First-principles data

At the r²SCAN level, a Zn atom (bonded to 4 O; 3.15 Å from the defect) at interstitial H (charge +1; as a hydroxyl; nearest metals In at 2.5 Å, Zn at 2.6 Å, Zn at 2.8 Å, Ga at 2.9 Å and Zn at 3.2 Å) in low-density a-InGaZnO<sub>4</sub> (ρ = 5.53 g/cm³) (remark: such values missed their lab check; a learned potential made the glass) shows a zinc-67 quadrupolar coupling C_Q of 19.9 MHz and an asymmetry parameter of the nuclear quadrupole interaction of 0.76. According to harmonic transition-state theory on RPBE//rev-vdW-DF2, the conversion of adsorbed Mo(NH<sub>3</sub>)Cl<sub>2</sub> to adsorbed Mo(HCl)(NH<sub>2</sub>)Cl on Mo/N-terminated β-Mo<sub>2</sub>N(001) has a log10 k<sub>fwd</sub> (s⁻¹) at 200 °C of -4.0, a log10 k<sub>fwd</sub> (s⁻¹) at 300 °C of -1.1, a log10 k<sub>fwd</sub> (s⁻¹) at 400 °C of 1.0 and a 300 °C reverse rate constant, log10(k/s⁻¹) of 9.4. According to r2SCAN-D4/SMD//B3LYP-D4, the wet-etch step in which H<sub>3</sub>PO<sub>4</sub> in water breaks the Ga-As bond of the GaAs cluster model Ga(OH)<sub>2</sub>(H<sub>2</sub>O)-AsH<sub>2</sub> (4 further explicit waters, etchant at 1 mol/L, a path on which the metal first binds the new group) (remark: this method missed its lab check; the metal has fewer neighbors than in many solids, so may react far more easily than its film; the metal may hold too few waters; ωB97M-V's barriers on metals are below measured ones) has a Gibbs free energy of activation ΔG‡ at 25 °C for the greatest climb from the reactants or any previously reached minimum of 67.6 kJ mol⁻¹ and a log10 of the Eyring rate constant per bond (s⁻¹) at 25 °C and 1 M etchant of 0.9. At the ωB97X-D3(BJ) level, gaseous RuH2(PF3)4⁻ (doublet, anion of: dihydridotetrakis(trifluorophosphine)ruthenium) shows a net Hirshfeld charge on the Ru atom of -0.05 e, a per-atom H Hirshfeld charge of -0.09 e, a least positive Hirshfeld charge on one trifluorophosphine ligand of -0.48 e, a most positive Hirshfeld charge on one trifluorophosphine ligand of -0.09 e, a Hirshfeld spin density on Ru of 0.09 and a Hirshfeld spin density on each hydrogen atom of 0.00. According to HSE06 on r2SCAN geometries, an O atom (bonded to 2 In and 1 Ga; 2.61 Å from the defect) at an O vacancy (charge +2; the missing O was bonded to 2 In and 2 Ga; nearest metals In at 2.2 Å, Ga at 2.4 Å, In at 2.5 Å, Ga at 2.6 Å and Ga at 3.4 Å) in In-Ga-O in the amorphous phase (In:Ga at. ratio 3:1) (remark: such values missed their lab check; a learned potential made the glass; includes a lasting rearrangement of the glass) has an electric quadrupole coupling constant C_Q of the O-17 nucleus of 4.28 MHz. At the HSE06-D3(BJ)//r2SCAN+rVV10 level, the reaction La* + HCOOH(g) → La(HCOO)* + H* (on O) at a top La atom (originally bonded to 6 O) on hexagonal La<sub>2</sub>O<sub>3</sub>(0001) with no adsorbed species (1.20 nm² cell) (remark: not checked against measurements) shows a reaction energy of the ligand uptake step of -2.02 eV. At the PBEsol level, the band of the antisymmetric Si-O stretch of O bonded to C and Si (mixed with the skeletal bend at Si bonded to C and three O; one mode per cell) at the reacting site after the step O-H* + SiPh(OMe)3 → O-SiPh(OMe)2* + MeOH on a-SiO<sub>2</sub> with 4.1 surface OH sites per nm² (1.5 nm² cell) (remark: not checked against measurements; one small patch, and a learned potential made the glass; the product may have lower forms) shows a per-cell infrared absorption intensity for light polarized normal to the surface of 40 km/mol. At the transition-state theory on rev-vdW-DF2//r2SCAN+rVV10 level, (cyclopentadienyl)trimethoxohafnium adsorbed on a full inhibitor layer of aniline (bound by aniline → C6H6N* + ½ H2; 2.0 per nm²), less one molecule per cell, on clean W(110) surface (1.48 nm² cell) (remark: not checked against measurements; with estimated vibrations) shows an Arrhenius activation energy for molecular desorption (250 °C) of 2.68 eV, a 150 °C rate constant for desorption as the intact molecule, as log10(k/s⁻¹) of -7.5, a 250 °C rate constant for desorption as the intact molecule, as log10(k/s⁻¹) of -1.4 and a 350 °C rate constant for desorption as the intact molecule, as log10(k/s⁻¹) of 2.7. At the optB88-vdW//r2SCAN+rVV10 level, the reaction O-[C3H9Si]* + Hf(NMe2)4 → O-Hf(NMe2)3* + [C3H9Si]NMe2 (Hf(NMe2)4 = tetrakis(dimethylamido)hafnium) at a full inhibitor layer of (dimethylamino)trimethylsilane (bound by SiMe3(NMe2) + H* → SiC3H9* + C2H7N; 2.7 per nm²) on amorphous MoO3 with 4.1 OH per nm² (a model of molybdenum's native oxide) (1.46 nm² cell) (remark: not checked against measurements; one patch of a glass that a learned potential made) shows a ΔE, separated reactants → adsorbed products of -0.09 eV. At the RPBE + a Boltzmann size-effect model level, β1-trinickel silicide (averaged over orientations, single crystal with fully diffuse surfaces) (remark: not checked against measurements; its bulk resistivity comes from a calculation that missed its lab check) shows a square-wire resistivity at 295 K and 5 nm linewidth of 106 μΩ-cm, a square-wire resistivity at 295 K and 10 nm linewidth of 75.4 μΩ-cm, a square-wire resistivity at 295 K and 20 nm linewidth of 59.7 μΩ-cm and a square-wire resistivity at 295 K and 50 nm linewidth of 49.8 μΩ-cm. According to PBEsol + Kubo-Greenwood, a random distribution of carbon vacancies in cubic tantalum monocarbide (space group Fm-3m, cubic) (5.8 per 100 lattice sites, or 12% of the C sites, atoms at rest, averaged over directions) (remark: not checked against measurements) has an electrical resistivity in the T → 0 limit of 80.4 μΩ-cm and a concentration-normalised residual resistivity of the defects of 14 μΩ cm per % of sites. At the LDA level, polar orthorhombic (Pca21) HfO<sub>2</sub> with 6.25% Si on the cation sites, the dopants filling adjacent cation planes in turn, normal to the b axis (stress-free, Hf30Si2O64 cell, single domain, axis 1 the long one and 3 along the polarization as counted from fluorite) (remark: not checked against measurements; uncertain, as one strain is very soft; linear only in small strains) shows a piezoelectric strain coefficient d<sub>33</sub> of -3.6 pm/V, a piezoelectric strain coefficient d<sub>31</sub> of -3.8 pm/V, a piezoelectric strain coefficient d<sub>32</sub> of -1.1 pm/V, a piezoelectric strain coefficient d<sub>15</sub> of -5.5 pm/V and a piezoelectric strain coefficient d<sub>24</sub> of 8.9 pm/V. At the rev-vdW-DF2 level, the band of the Si-N stretch of NH2 bonded to Si (mixed with the motion of the slab's own bonds; 3 modes per cell) at the reacting site before the step N-H* + Hf(NEtMe)4 → N-Hf(NEtMe)3* + HNEtMe on β-Si3N4(0001) with 6.0 NH2 and 6.0 NH per nm² (1.5 nm² cell) (remark: such values missed their lab check in r2SCAN+rVV10) shows an intensity-weighted centroid of the harmonic frequencies of 807 cm-1. At the r2SCAN+rVV10 level, Mn adatom on a free-standing 1T-ZrS<sub>2</sub> monolayer containing a single top-layer S vacancy (at the transition state for passing through) (remark: the spin state depends on the k-mesh) shows a Hirshfeld spin moment of Mn of 3.98 μB and a net spin magnetization of 3 μB. According to ωB97M(2)//PBE0-D3(BJ), the gas-phase reaction Si5H12 + HF → Si(SiH3)3F + SiH4 (remark: not checked against measurements) has a heat of reaction at 298 K (ΔH, negative if exothermic) of -86.8 kJ mol⁻¹. At the HSE06 level, Nb on Ge's site in diamond-cubic Ge (space group Fd-3m) (remark: a charge may not be stable; a further charge may be stable; this method missed its lab check) shows a lowest stable charge state of -2 e. According to harmonic transition-state theory on rev-vdW-DF2, the reaction MoO2(CH3C(O)CHC(CH2)O)(acac)* → MoO2(acac)* + CH3C(O)CHC(CH2)O* on Mo(111) (acac: acetylacetonate) (remark: this method missed its lab check on barriers) has a log10 k<sub>fwd</sub> (s⁻¹) at 200 °C of 7.9, a log10 k<sub>fwd</sub> (s⁻¹) at 300 °C of 8.9, a log10 k<sub>fwd</sub> (s⁻¹) at 400 °C of 9.6 and a log10 k<sub>b</sub> (s⁻¹ per site, unit coverages) at 300 °C of 5.2. According to B2GP-PLYP-D3(BJ)//ωB97X-D3(BJ), the gas-phase ion-pair formation e⁻ + Ir(allyl)(CO)2 → Ir(CO)2⁻ + allyl⁺ + e⁻ (remark: not checked against measurements) has a thermodynamic threshold (T = 0 K) of 9.27 eV. According to r2SCAN+rVV10//rev-vdW-DF2, the reaction SiH4* → SiH3* + H* on Mo/Si-terminated tetragonal MoSi2(110) (remark: not checked against measurements) has a reaction energy for separately adsorbed reactants and products of 0.13 eV. At the r²SCAN level, an isolated 1.86 nm thick (100) slab of cubic nickel monoaluminide (space group Pm-3m, cubic) (13 atomic layers, both faces Al-terminated, 300 K, current along [010]) (remark: not checked against measurements) shows a width-normalized ballistic conductance of 23.2 G₀/nm, a Sharvin conductance per unit cross section G<sub>Sh</sub>/A of 0.965 ×10¹⁵ S/m², a specific ballistic conductance (G/A) divided by its bulk value of 0.977 and a σ/σ<sub>bulk</sub> in the constant relaxation time approximation with τ = τ<sub>bulk</sub> of 0.939. At the r2SCAN + T-matrix and Boltzmann transport level, H<sub>N</sub> in cubic boron nitride (charge +1, 1 unpaired electron, no free-carrier scattering, 1e20 defects/cm³) (remark: this method missed its lab check on dopants that give free carriers; leaves out scattering by the defect's spin or reorientation) shows a κ<sub>lat</sub> at room temperature with the defects modeled as pure mass disorder of 716 W/m-K. According to LC-ωPBE-D3(BJ)/SMD//B3LYP-D4, aqueous acid attack by H<sub>3</sub>O⁺ on cluster-modeled SiO<sub>2</sub> (SiF<sub>3</sub>-OSi(OH)<sub>3</sub>) with hydrolytic Si-O bond rupture (3 further explicit waters, etchant at 1 mol/L, associative path) (remark: this method missed its lab check; probably too high, as the hydronium must stay beside the bond) has a Gibbs free energy of activation ΔG‡ at 25 °C for the greatest climb from the reactants or any previously reached minimum of 72.7 kJ mol⁻¹ and a log10 of the Eyring rate constant per bond (s⁻¹) at 25 °C and 1 M etchant of 0.1. According to r2SCAN+rVV10, the etch step (*Si)2(*SiH)GeH + HF(g) → (*Si)(*SiH)GeHF + *SiH (HF breaking the Ge-Si back bond) on Si0.5Ge0.5(100)-(2×1), with one H on each dimer atom (at a site where one Ge atom starts bonded to H at 1.54, Si at 2.40, Si at 2.41, Si at 2.44 Å, 1.22 nm² cell) (remark: one random arrangement of the alloy) has a r(Ge-F) at the TS, bond formed of 2.08 angstrom, a r(Si-H) at the TS, bond formed of 1.85 angstrom, an interatomic F-H distance in the activated complex (bond cleaved by the reaction) of 1.10 angstrom, an interatomic Ge-Si distance in the activated complex (bond cleaved by the reaction) of 3.10 angstrom and a lower bound on the imaginary frequency of the first-order saddle point of 572 cm-1. At the TASK on r2SCAN geometries level, β-Ga<sub>2</sub>O<sub>3</sub> (space group C2/m) doped with 1.6×10²¹ cm⁻³ F (2.78% substitution on the O sublattice) (periodic array of neutral dopants, site beside 3 Ga (1 of them tetrahedral), at the undoped r2SCAN lattice, site symmetry m, no spin-orbit coupling) (remark: not checked against measurements; another form is close in energy, and other methods may prefer it) shows a free electrons per dopant of 1.